First-principles data

We ran r2SCAN on the (101) surface of α-NbO2 (I41/a) (remark: perhaps lowered by a distortion) and found that its surface energy is 1.29 J/m2.